Calculated properties

Calculations on AgIn₂NiBi₂ in F222, No. 22 with r2SCAN+rVV10 yield a volume of 22 Å³/atom.

Calculations on SrPdBr₆ in R3̄, No. 148 with GGA-PBEsol yield a bulk modulus of 27 GPa.

Calculations on MgIn8 in I4/mmm with PBEsol+D3(BJ) yield a formation energy of 0.0 eV/atom.

With HISS, we obtain for K₂V₂Br₅Cl in Amm2, No. 38 (remark: not the ground state) a volume of 30 Å³/atom.